{"formula": "trigonal Ag2CaSrP2", "sg": "P-3m1", "xc": "PET-OMAD-S (machine-learned potential)", "Hill-averaged shear modulus GH [GPa]": 37.12, "E_Hill [GPa]": 92.88, "C11 [GPa]": 145.2, "C12 [GPa]": 55.04, "C13 [GPa]": 32.84, "C33 [GPa]": 71.41}
{"formula": "monoclinic AlGa2PTe3", "sg": "Cm", "xc": "DFT (PBEsol)", "Hill-averaged shear modulus GH [GPa]": 26.45, "E_Hill [GPa]": 66.36, "Poisson's ratio (Hill)": 0.254, "aggregate compressional wave velocity VP [km/s]": 3.975, "polycrystalline transverse sound velocity [km/s]": 2.281, "θD from the mean sound velocity [K]": 251.2}
{"formula": "trigonal VZrBr6", "sg": "P-31m", "xc": "PET-OMat-S+D3(BJ) (machine-learned potential)", "Hill-averaged shear modulus GH [GPa]": 4.77, "E_Hill [GPa]": 12.69, "C11 [GPa]": 21.55, "C12 [GPa]": 5.27, "C13 [GPa]": 2.92, "C33 [GPa]": 53.98}
{"formula": "rhombohedral SnPb4Se2Te3", "sg": "R3m", "xc": "GFN1-xTB (tight binding)", "Hill-averaged shear modulus GH [GPa]": 50.60, "E_Hill [GPa]": 129.6, "C11 [GPa]": 167.3, "C12 [GPa]": 40.62, "C13 [GPa]": 87.14, "C33 [GPa]": 122.8}
{"formula": "cubic NbAlO4", "sg": "F-43m", "xc": "DFT (PBEsol)", "Hill-averaged shear modulus GH [GPa]": 20.56, "E_Hill [GPa]": 57.53, "C11 [GPa]": 112.8, "C12 [GPa]": 86.46, "C44 [GPa]": 27.71}
{"formula": "tetragonal Zr2ScAg", "sg": "P4mm", "xc": "MACE-MPA-0 (machine-learned potential)", "Hill-averaged shear modulus GH [GPa]": 32.78, "E_Hill [GPa]": 86.45, "C11 [GPa]": 130.2, "C12 [GPa]": 37.35, "C13 [GPa]": 68.75, "C33 [GPa]": 105.3}
{"formula": "tetragonal NiRhCa2Ge2", "sg": "P-4m2", "xc": "PET-OMat-S (machine-learned potential)", "Hill-averaged shear modulus GH [GPa]": 29.68, "E_Hill [GPa]": 76.19, "C11 [GPa]": 101.7, "C12 [GPa]": 29.41, "C13 [GPa]": 49.18, "C33 [GPa]": 70.52}
{"formula": "rhombohedral Zn5Be2S4Se3", "sg": "R3m", "xc": "PET-OMAD-S (machine-learned potential)", "Hill-averaged shear modulus GH [GPa]": 34.70, "E_Hill [GPa]": 89.95, "C11 [GPa]": 119.9, "C12 [GPa]": 53.20, "C13 [GPa]": 41.61, "C33 [GPa]": 150.8}
{"formula": "monoclinic Ga2Cu2Te3Se", "sg": "C2", "xc": "DFT (PBEsol)", "Hill-averaged shear modulus GH [GPa]": 27.16, "E_Hill [GPa]": 70.66, "largest normal-mode wavenumber at the simulation cell's Brillouin-zone center [1/cm]": 222.7, "CuGaSe2–CuGaTe2 mixing energy (I-42d endmembers as reference) [meV/atom]": 10.14, "Poisson's ratio (Hill)": 0.301, "aggregate compressional wave velocity VP [km/s]": 4.003}
{"formula": "trigonal Cu2Ag2LaMg", "sg": "P-3m1", "xc": "PET-MAD-S 1.6 (machine-learned potential)", "Hill-averaged shear modulus GH [GPa]": 23.82, "E_Hill [GPa]": 64.56, "C11 [GPa]": 120.8, "C12 [GPa]": 77.12, "C13 [GPa]": 44.71, "C33 [GPa]": 103.5}
{"formula": "trigonal Ga2Pd2MgCa", "sg": "P-3m1", "xc": "PET-OMAD-S (machine-learned potential)", "Hill-averaged shear modulus GH [GPa]": 27.36, "E_Hill [GPa]": 72.18, "C11 [GPa]": 148.1, "C12 [GPa]": 69.84, "C13 [GPa]": 44.66, "C33 [GPa]": 61.31}
{"formula": "cubic TiHf3CN3", "sg": "Pm-3m", "xc": "MACE-MPA-0 (machine-learned potential)", "Hill-averaged shear modulus GH [GPa]": 188.8, "E_Hill [GPa]": 467.8, "C11 [GPa]": 595.6, "C12 [GPa]": 149.5, "C44 [GPa]": 169.0, "Poisson's ratio (Hill)": 0.238}